TiAl2 in I41/amd, substitutional tin impurity at the titanium site (SnTi), 1 in 8 by HSE → substitution energy 2.94 eV
CuSn2S4 in I41/amd, Cd substituting for Cu, 1 in 4 by OFR2 (remark: doubtful: it includes the strain energy of another functional's geometry) → substitution energy 0.10 eV
wolframite-type ScTaO4 in P2/c, As substituting for O (next to 2 Sc and 1 Ta), 1 in 16 by r²SCAN → substitution energy 8.42 eV
CaTl2O4 in Cmcm, substitutional lead impurity at the thallium site (PbTl), 1 in 12 by LDA (remark: doubtful: it includes the strain energy of another functional's geometry) → substitution energy -0.85 eV
In2GaAs2Sb in P1, Sn substituting for Ga (next to 3 As and 1 Sb), 1 in 6 by r2SCAN+rVV10+SOC (remark: doubtful: it includes the strain energy of another functional's geometry) → substitution energy 0.93 eV
Rh2In2Sn in P4/mbm, Si substituting for Sn, 1 in 6 by r²SCAN → substitution energy -0.14 eV
hexagonal MgB2, substitutional lutetium impurity at the magnesium site (LuMg), 1 in 24 by r²SCAN → substitution energy -1.65 eV
B2 IrAl in Pm-3m, substitutional palladium impurity at the iridium site (PdIr), 1 in 16 by HSE → substitution energy 0.79 eV
C15 TaCr2, substitutional platinum impurity at the tantalum site (PtTa), 1 in 8 by r²SCAN → substitution energy 0.08 eV
Sr2Au5Al5 in Pmmm, substitutional copper impurity at the gold site (CuAu) (next to 6 Al), 1 in 10 by r²SCAN → substitution energy 0.76 eV
LaAg3Al in I4mm, substitutional tin impurity at the aluminum site (SnAl), 1 in 5 by GGA-PBEsol → substitution energy -0.33 eV
TiMnCu4Ga2 in P4/mmm, substitutional tungsten impurity at the titanium site (WTi), 1 in 4 by LDA (remark: doubtful: it includes the strain energy of another functional's geometry) → substitution energy 2.34 eV
Cu2CdSnS2Se2 in C2, substitutional lead impurity at the tin site (PbSn), 1 in 4 by optB88-vdW (remark: doubtful: it includes the strain energy of another functional's geometry) → substitution energy 0.68 eV
BaSe3 in Pc, substitutional antimony impurity at the selenium site (SbSe) (site 3 of 3), 1 in 24 by r²SCAN (remark: doubtful) → substitution energy 1.02 eV
Mg2RhAl4Ge2 in C2/m, substitutional zinc impurity at the aluminum site (ZnAl), 1 in 16 by BLYP (remark: doubtful: it includes the strain energy of another functional's geometry) → substitution energy 0.25 eV
Pd5SnP in P4/mmm, substitutional antimony impurity at the tin site (SbSn), 1 in 4 by r²SCAN → substitution energy 0.60 eV
HfNb2C2 in C2/m, substitutional sodium impurity at the hafnium site (NaHf), 1 in 7 by GGA-PBEsol → substitution energy 4.66 eV
Rb2LiInF6 in Fm-3m, substitutional thallium impurity at the rubidium site (TlRb), 1 in 8 by GGA-PBEsol → substitution energy 2.32 eV
Hf5Pd3 in P4/mmm, substitutional platinum impurity at the palladium site (PtPd) (site 1 of 2), 1 in 12 by GGA-PBEsol → substitution energy -0.76 eV
SrTi4O8 in R-3m, substitutional lanthanum impurity at the strontium site (LaSr), 1 in 4 by OFR2 (remark: doubtful: it includes the strain energy of another functional's geometry) → substitution energy -0.50 eV
Ca3ZnO in R-3m, substitutional aluminum impurity at the zinc site (AlZn), 1 in 7 by GGA-PBEsol → substitution energy -0.35 eV
HfSeTe in P3m1, substitutional bismuth impurity at the selenium site (BiSe) (site 1 of 4), 1 in 16 by r2SCAN+D3(BJ) → substitution energy 2.96 eV
6H-BaFeO3, substitutional arsenic impurity at the iron site (AsFe) (site 2 of 2), 1 in 6 by r²SCAN (remark: doubtful) → substitution energy -0.23 eV
Pt9ZnIn2 in P4/mmm, Cd substituting for In, 1 in 4 by GGA-PBEsol → substitution energy 0.77 eV
ScHfIrRh in F-43m, Ag substituting for Rh, 1 in 8 by GGA-PBEsol → substitution energy 1.56 eV
Sr8Bi4OF2 in I4/mmm, substitutional tin impurity at the bismuth site (SnBi) (14-fold site), 1 in 8 by r²SCAN → substitution energy 1.61 eV
Si4CGe3 in P-4m2, substitutional arsenic impurity at the germanium site (AsGe) (site 1 of 2), 1 in 12 by GGA-PBEsol → substitution energy -0.04 eV
CuIn4AlSe8 in P-42m, substitutional antimony impurity at the selenium site (SbSe) (next to 1 Cu and 2 In), 1 in 16 by mBEEF (remark: doubtful: it includes the strain energy of another functional's geometry) → substitution energy 1.50 eV
NaO3Cl in P213, substitutional magnesium impurity at the sodium site (MgNa), 1 in 8 by SevenNet-0 (machine-learned potential) → substitution energy -1.40 eV
Ti2Sn in P63/mmc, Ca substituting for Sn, 1 in 12 by HSE → substitution energy 3.97 eV
Ti10Si7 in P-31m, substitutional aluminum impurity at the silicon site (AlSi) (12-fold site), 1 in 14 by r2SCAN+D3(BJ)-ATM → substitution energy 1.26 eV
ordered ZnSe0.5Te0.5 in Cm, substitutional bromine impurity at the tellurium site (BrTe) (site 2 of 3), 1 in 9 by GGA-PBEsol (remark: doubtful) → substitution energy 0.61 eV